Calculated properties

Formula & System & Method & Remark & Result \\
\hline
Mo(110) with 0.9×10¹⁴ cm⁻² O adsorbed on the terrace & etch step *MoO + *O → MoO2(g) (the Mo is an adatom, and takes O from the terrace), surface unit cell of 1.12 nm² & rev-vdW-DF2//r2SCAN+rVV10 & not checked against measurements; a higher saddle may lie on the way; its electronic state is in doubt; other bonds change too & forward activation energy 0.49 eV; backward barrier from the adsorbed product state 0.41 eV \\
cluster of 6 Nb atoms on a 1L h-BN sheet & before reaction with the surface & r2SCAN+rVV10 & this method missed its lab check & energy of the heaped or upright form less the flat-lying form -1.32 eV \\